DFT results

Crystal & Space group & System & measured & Functional & Remark & Theoretical band gap Eg [eV] \\
\hline
Sr3CdO4 & Pm-3m & - & - & DFT-r2SCAN & - & 1.10 \\
PbGe4SiN8 & I-4 & +1.6% uniaxial deformation along [001], cell otherwise fixed & - & DFT-HSE06 & - & 2.52 \\
MnReIr8 & P4/m & UUD spin structure & - & BLYP & - & 0.00 \\
YCo5 & P6/mmm & +2% uniaxial strain along [11-20], other dimensions held & - & DFT-PBEsol & - & 0.00 \\
Cd4MnPd5 & P4/mmm & - & - & DFT-PBEsol & not the ground state & 0.00 \\
HgWO4 & C2/c & - & - & DFT-HSE06 & - & 3.63 \\
Mn2Ir & Fd-3m & - & - & DFT-HSE06 & - & 0.00 \\
Pb6H18F2N2Pd & C2/m & - & - & r2SCAN+rVV10+SOC & - & 1.52 \\
lutetium dodecaboride & Fm-3m & - & band gap 0 eV (a metal, no gap) & DFT-HSE06 & - & 0.00 \\
LiFeO3 & R-3 & - & - & HSE12 & - & 2.81 \\
orthorhombic perovskite barium titanium oxide & - & - & BaTiO3 (tetragonal perovskite): band gap 3.2 eV (approximate value) & DFT-HSE06 & - & 3.53 \\
Al5N2As3 & R3m & in the Ga5N2As3 lattice & - & DFT-r2SCAN & - & 0.00 \\